Ag3NiNbO5 (space group #2) by r2SCAN+U => decomposition energy (negative if stable) 10 meV/atom
Mn3Te4 (space group #65) by r²SCAN => decomposition energy (negative if stable) 52 meV/atom, total DOS at the Fermi energy 0.33 per eV per atom
ordered In0.5Ga1.5Se3 (space group #1) by r2SCAN+rVV10 => decomposition energy (negative if stable) 10 meV/atom
CuMgMnGaO4 (space group #82) by r2SCAN+U => decomposition energy (negative if stable) 133 meV/atom
MgScHfTiO6 (space group #146) by r²SCAN => decomposition energy (negative if stable) 64 meV/atom, cohesive energy 6.81 eV atom⁻¹
PtHg (space group P6/mmm) by r²SCAN => decomposition energy (negative if stable) -22 meV/atom, total DOS at the Fermi energy 0.55 per eV per atom
Cs4(OH)I3 (space group #99) by r²SCAN => decomposition energy (negative if stable) 23 meV/atom
LaCo2Cu3 (space group Cmmm) by r²SCAN => decomposition energy (negative if stable) 78 meV/atom, total DOS at the Fermi energy 0.47 per eV per atom